First-principles data

r²SCAN0 gives Ti₂HfSr₃O₉ in P4/mmm (external pressure of 8 GPa) a computed smallest direct gap of 4.679 eV. DFT (PBEsol) predicts that Ga₃P₂As in Imm2 has a transverse speed of sound in a polycrystal of 3.294 km/s and an elastic Debye temperature of 394.8 K. HSE06@PBE gives SnBaN₂C₂S₂Cl₂ in Pm ((001) plane strained biaxially by +1.6%) (remark: doubtful: the step to a band edge, which was taken from another method's bands, may not hold here) a computed band gap of 3.45 eV. AM05 gives γ′-Co₃Ti a magnetic moment of 0.57 μB/atom.